Calculated properties

Within ωB97M-V//ωB97X-D3(BJ), the gas-phase dissociative electron attachment e⁻ + CH3CHF → CH3CH⁻ + F (parent molecule: 1-fluoroethyl radical) (remark: not checked against measurements) is found to have a thermochemical threshold energy at 0 K of 4.88 eV.
the gas-phase electron–HONO collision process yielding the NO2⁺ fragment ion, a neutral H atom and 2 free electrons (parent molecule: nitrous acid) was studied in B2GP-PLYP-D3(BJ)//ωB97X-D3(BJ) (remark: this method's mean absolute error is over its lab check's limit), where its thermochemical threshold energy at 0 K equals 12.60 eV.
Within PBE0-D3(BJ)//ωB97X-D3(BJ), the gas-phase dissociative electron attachment e⁻ + SbCl2(SH) → SbCl(SH)⁻ + Cl (remark: not checked against measurements) is found to have a thermochemical threshold energy at 0 K of 1.51 eV.
Within r2SCAN-D4//ωB97X-D3(BJ), the gas-phase dissociative ionization e⁻ + AcOMe → CH3C(O)OCH2 + H⁺ + 2 e⁻ (parent molecule: methyl acetate) (remark: a structure keeps a stray imaginary mode) is found to have a thermochemical threshold energy at 0 K of 17.56 eV.
the gas-phase EI fragmentation pathway IrF4 + e⁻ → IrF3 + F⁺ + 2e⁻ was studied in PBE0-D3(BJ)//ωB97X-D3(BJ) (remark: not checked against measurements), where its thermochemical threshold energy at 0 K equals 21.29 eV.
Within B2GP-PLYP-D3(BJ)//ωB97X-D3(BJ), dissociative electron capture by gaseous InF2Br to give InF2⁻ and atomic bromine (remark: not checked against measurements) is found to have a thermochemical threshold energy at 0 K of -0.10 eV.
the gas-phase ion-pair formation e⁻ + Rh(acac)(chd) → Rh(chd)⁺ + acac⁻ + e⁻ (acac: acetylacetonato, chd: 1,3-cyclohexadiene) was studied in PBE0-D3(BJ)//ωB97X-D3(BJ) (remark: not checked against measurements), where its thermochemical threshold energy at 0 K equals 7.53 eV.
the gas-phase dissociative ionization e⁻ + iPr-amd → CH3CHNC(CH3)NCH(CH3)2 + CH3⁺ + 2 e⁻ (parent molecule: the neutral radical of the N,N'-diisopropylacetamidinato ligand) was studied in PBE0-D3(BJ)//ωB97X-D3(BJ) (remark: not checked against measurements), where its thermochemical threshold energy at 0 K equals 11.17 eV.